Simulation summary

crystal, system, functional, remark, defect formation enthalpy ΔH_f [eV]
C49 ZrSi2, "neutral Si-site vacancy (next to 2 Si and 6 Zr), supercell size: 30 atoms, chemical potential limit: Si-rich", DFT-LDA, doubtful: it includes the strain energy of another functional's geometry, 1.6